First-principles data

Calculations on vacancy-ordered double perovskite Cs2HfCl6 with GGA-PBE yield a bulk modulus of 8 GPa.

With PET-OMat-S (machine-learned potential), we obtain for IrAuZn2Ge2 in R3m a min. optical phonon freq. at Γ (imag. as negative) of 39.22 cm-1.

Calculations on a sheet of CaCl2 (+3% uniaxial strain in its plane, at right angles to a shortest lattice vector) with GGA-PBEsol (remark: doubtful) yield a hole eff. mass (directional harmonic avg.) of 3.186 m0.

Experiment gives unstrained GaP (F-43m) a hole mass of 0.5 m_e (mean value). With DFT-LDA, we obtain for GaP (+2% uniaxial deformation along [110], cell otherwise fixed) a hole eff. mass (directional harmonic avg.) of 0.203 m0, a strain energy of 4.065 meV per atom and a uniaxial stress σ (positive in tension) of 3.213 GPa.

With LAK, we obtain for BaCaF2Br2 in R3m (remark: doubtful: it includes the strain energy of another functional's geometry) an enthalpy of formation of -3.27 eV atom⁻¹.

With r²SCAN, we obtain for a sheet of GeBiSbSe4 (-1.2% biaxial strain in its plane) (remark: doubtful) an electron affinity of 5.31 eV.

With HSEsol, we obtain for NaCaAsO4 in Pnma (in the unit cell of NaMnAsO4) a calculated bandgap energy of 5.69 eV.

With GGA-PBEsol, we obtain for GaAl3N4 in P-43m (biaxial ε∥ = +1.6%, (001) plane) a D_calc of 3.958 g/cm3, a mean nearest-neighbour distance of 1.911 Å, a shortest Al nearest-neighbour distance of 1.904 Å, a d_max from Al to its first coordination shell of 1.904 Å and a strain perpendicular to the (001) plane of -1.820 %.

Calculations on H2SeO4 in P212121 (+0.5% [010] uniaxial strain) with r2SCAN+rVV10 yield an average electron effective mass of 0.61 m0.

With GGA-PBEsol, we obtain for Ru2NiCu in R3m an enthalpy of formation of 0.15 eV atom⁻¹.

With SCAN, we obtain for BeSc2P2S in P-6m2 (at 6 GPa) an average electron effective mass of 0.55 m0.

With DFT-LDA, we obtain for B2NP in P-6m2 a bulk modulus of 96 GPa.

Calculations on PtMn in P4/mmm (biaxial ε∥ = -0.5%, (110) plane) with r²SCAN (remark: not the ground state) yield a net magnetic moment μ of 2.22 μB per atom.

Calculations on GeSi5 in Pmma (-2.4% uniaxial deformation along [010], cell otherwise fixed) with GFN1-xTB (tight binding) yield a calculated bandgap energy of 0.28 eV.

With PBE0@PBE, we obtain for Li8PbO6 in R-3 a calculated bandgap energy of 4.75 eV.

Calculations on Ba4HfO6 in R-3c (on the lattice of Sr4HfO6) with GGA-PBE yield a calculated bandgap energy of 3.20 eV.

With PW91, we obtain for PdNiSi in F-43m a density of states at the Fermi energy of 0.552 states/eV per atom and an average vF of 7.259 10⁵ m/s.

With GGA-PBE, we obtain for TiSi2O6 in C222 an average electron effective mass of 3.22 m0.

Calculations on ZrTiN2 in R-3m with r²SCAN yield a volume of 10.8 Å^3/atom.

Calculations on In3AlNSb3 in Pmm2 with GGA-PBE yield an enthalpy of formation of 0.12 eV atom⁻¹.

With SevenNet-l3i5 (machine-learned potential), we obtain for YScGaN3 in Imm2 an enthalpy of formation of -1.16 eV atom⁻¹.

With MACE-MPA-0 (machine-learned potential), we obtain for FeRu in P4/nmm a volume of 12.8 Å^3/atom.

Calculations on CaZnPt3O8 in R3m with GGA-PBEsol yield a hole eff. mass (directional harmonic avg.) of 3.556 m0.

Calculations on FeCo2Pd in C2/m with PET-OMat-S (machine-learned potential) yield an enthalpy of formation of 0.13 eV atom⁻¹.